r2SCAN meta-GGA predicts that a neutral Ga monovacancy in GaAuZr4N2 (space group P-6m2, hexagonal) (32-atom supercell, elemental reference states) has a formation enthalpy of 3.0 eV. HSE06 hybrid DFT predicts that CuCs5Sb2 (space group R-3m, rhombohedral) has a mean atomic volume of 46 Å3/atom. HISS gives Ag7Pt5 (space group Pm, monoclinic) a density of states within about 0.4 eV of the Fermi energy of 0.297 states/eV per atom. AM05 predicts that Pd2CoFeAsP (space group I2_12_12_1, orthorhombic) has a density of states within about 0.4 eV of the Fermi energy of 0.743 states/eV per atom. r2SCAN meta-GGA predicts that an In atom occupying a Nb lattice site in alpha-Pd3Nb (1 out of 9) has a lattice parameter a of 3.917 Å, a unit-cell parameter c of 8.002 Å, an avg. dopant–NN distance (12 neighbors) of 2.835 Å and a ΔV_atom/V_atom of 0.504 %. PET-OMat-S+D3(BJ) (machine-learned potential) predicts that a sheet of Zr2TiS4Se2 (space group Cm) (1 layer) has a cleavage energy Ecl of 0.4 J/m². HSE06 hybrid DFT gives a (100)-oriented In4GeS3 surface (space group Pmmn, orthorhombic) (5.5-Å-thick slab) (remark: doubtful: this k-mesh is coarse for a metal) an ionisation energy of 4.9 eV. DFT (PBEsol) predicts that Fe9Se7S (space group F-43m, cubic) (remark: doubtful) has a density of states within about 0.4 eV of the Fermi energy of 0.945 states/eV per atom, an electron spin polarization in an energy window around EF of -55.04 %, a maximum spin magnetic moment on a single atom of 1.826 μB and a Fe9Se8–Fe9S8 mixing energy (Fm-3m endmembers as reference) of 11.84 meV per atom. DFT-LDA predicts that a (001)-oriented CaLiSb surface (space group Pnma, orthorhombic) (8.2-Å-thick slab) has an EA of 2.2 eV. DFT-LDA gives a (110)-oriented Cu4Au surface (space group I4/m, tetragonal) (8.3-Å-thick slab) a work function φ of 4.6 eV. DFT (PBEsol) predicts that a (001)-oriented PdTiP surface (space group Pnma, orthorhombic) (14.6-Å-thick slab) has a work function φ of 4.0 eV. DFT (PBEsol) predicts that a neutral S monovacancy (site 2 of 2) in KCrS2 (potassium chromium disulfide) (space group R3m, rhombohedral) (simulation box of 28 atoms) has a cell spin magnetic moment of 21 μB and a maximum spin magnetic moment on a single atom of 2.830 μB. DFT (PBEsol) predicts that an In atom occupying a Pt lattice site in fct PtCo (12.5% In doping) has a density of states within about 0.4 eV of the Fermi energy of 1.181 states/eV per atom, an electron spin polarization in an energy window around EF of -60.08 %, a cell spin magnetic moment of 16.3 μB and a maximum spin magnetic moment on a single atom of 1.760 μB. r2SCAN+rVV10 predicts that the (110) surface of ScSbSe (space group P4/nmm) (8.0 Å film) has a specific surface energy of 0.7 J/m². DFT (PBEsol) gives Al2Co3Mg (space group P4/mmm, tetragonal) a ΔEf of -0.3 eV per atom. DFT-LDA predicts that InAg6Sb (space group P4/mmm, tetragonal) has a density of states within about 0.4 eV of the Fermi energy of 0.279 states/eV per atom.